Computed values

1. B-Ta2O5 (space group C2/c), +6.75% shear strain between [001] and [010]: PBEsol (remark: doubtful) mean electron effective mass 1.09 electron masses
2. hexagonal ordered WSe1.5Te0.5 (space group P-6m2), P3m1 ordering, 15% unlike pairs: PBE+D3(BJ) mean electron effective mass 0.42 electron masses
3. Ge3Sc2Se3Te3 (space group C2/m), at 1 GPa: PBE (remark: doubtful: the gap is so narrow that the bands may be inverted) mean electron effective mass 0.56 electron masses
4. rhombohedral BiInSe2Te (space group R3m): LDA (VWN) (remark: doubtful: the gap is so narrow that the bands may be inverted) mean electron effective mass 0.18 electron masses
5. rock-salt CaSe (space group Fm-3m): PBE mean electron effective mass 0.41 electron masses
6. monoclinic GaAl2P3 (space group Cc), +3.6% biaxial strain parallel to (010): LDA (remark: doubtful) mean electron effective mass 0.34 electron masses
7. hexagonal silica (SiO2) (space group P6_222), +2% biaxial strain parallel to (11-20): PBE mean electron effective mass 0.51 electron masses [experimental value: SiO2 (amorphous): electron mass 0.5 m_e (film, tunnelling effective mass, thermally grown thin oxide, Fowler-Nordheim tunnelling)]
8. hexagonal ordered W0.5Mo0.5Te2 (space group P-6m2): SCAN mean electron effective mass 0.48 electron masses
9. monoclinic ordered Sn0.25Si0.75O2 (space group C2), under 10 GPa pressure: PBE mean electron effective mass 0.55 electron masses
10. kyanite (Al2SiO5), under 3 GPa pressure: r2SCAN mean electron effective mass 0.42 electron masses
11. monoclinic Zr2TiGeO8 (space group Cm), +3% biaxial strain parallel to (100): r2SCAN mean electron effective mass 1.39 electron masses
12. rhombohedral ordered In1.5Al0.5O3 (space group R3): PBEsol mean electron effective mass 0.21 electron masses
13. Cd2SeSO8 (space group Amm2): PBE+D3(BJ) mean electron effective mass 0.41 electron masses
14. tetragonal scandium tantalate (ScTaO4) (space group I-4m2): LDA mean electron effective mass 0.48 electron masses
15. tetragonal ZnSnO2 (space group P4mm): PBEsol+D3(BJ) (remark: doubtful) mean electron effective mass 0.32 electron masses
16. ordered GeSe0.5Te0.5, 2D sheet, biaxially strained in plane by +6%: LDA mean electron effective mass 0.35 electron masses
17. monoclinic SrC2N2Se2 (space group C2/c): optB88-vdW (remark: doubtful) mean electron effective mass 1.36 electron masses
18. spinel zinc indate, +2% uniaxial strain parallel to [111]: LDA mean electron effective mass 0.16 electron masses
19. cubic perovskite CsCdF3 (space group Pm-3m): PBEsol mean electron effective mass 0.40 electron masses
20. trigonal HfSiC2 (space group P3m1), -1.5% biaxial strain parallel to (0001): PBE (remark: doubtful) mean electron effective mass 0.64 electron masses
21. cubic strontium stannate, -2% uniaxial strain parallel to [111]: LDA mean electron effective mass 0.18 electron masses
22. cubic Cu2LiScF6 (space group Fm-3m), under 6 GPa pressure: r2SCAN mean electron effective mass 0.50 electron masses
23. trigonal ordered Cd0.75Mg0.25Se0.75Te0.25 (space group P3m1), +1.5% uniaxial strain parallel to [11-20]: PBEsol mean electron effective mass 0.08 electron masses
24. half-Heusler ScPtSb (space group F-43m): LDA mean electron effective mass 1.17 electron masses
25. orthorhombic ordered SrHf0.5Ti0.5O3 (space group Amm2), -2.4% biaxial strain parallel to (010): PBE mean electron effective mass 1.36 electron masses
26. trigonal CdZn5S6 (space group P3m1): PBEsol mean electron effective mass 0.16 electron masses
27. PbZnNCl (space group P3m1), +3% biaxial strain in the (0001) plane, other dimensions held: rev-vdW-DF2 mean electron effective mass 0.42 electron masses
28. monoclinic ordered Ge0.25Si0.75O2 (space group C2/m), -0.5% biaxial strain parallel to (100): revPBE+D3(BJ) mean electron effective mass 0.45 electron masses
29. Mg4TiSiO8 (space group F-43m): PBE mean electron effective mass 1.01 electron masses
30. orthorhombic PbZn2SeTe2 (space group Imm2): mBJ (remark: doubtful) mean electron effective mass 0.37 electron masses
31. tetragonal ordered Sr0.5Ba0.5TiO3 (space group P4/mmm), -2% biaxial strain parallel to (001): PBEsol mean electron effective mass 0.55 electron masses
32. rhombohedral ordered Sc0.8In0.2N (space group R-3m), +1.5% uniaxial strain parallel to [11-20]: r2SCAN (remark: doubtful) mean electron effective mass 0.43 electron masses